DFT results

## Ta4Nb3V (P4/mmm)
optB88-vdW results
average DOS within approximately ±0.4 eV of the Fermi level: 1.444 states/eV per atom

## ZrBi (P4/nmm), (001) surface, 6.3 Å film
LDA results
average DOS within approximately ±0.2 eV of the Fermi level: 0.788 states/eV per atom

## tetragonal AuSi2SrZn (No. 119)
r2SCAN results
heat of formation: -0.47 eV per atom

## trigonal Sn7Ti10 (No. 162), vanadium substituting for Ti (14-fold site), on 1 of 20 sublattice sites
PET-OMAD-S (machine-learned potential) results
ΔE_sub: 0.75 eV